First-principles data

At the rev-vdW-DF2 level, HfI₄ adsorbed on the clean C54 TiSi₂(001) surface (adsorbed as the whole molecule, 0.64 per square nanometre) (remark: the thin slab distorts; the surface is metastable, as it has a lower form) shows a shortest Hf(adsorbate)-Si(surface) bond length of 2.59 angstrom.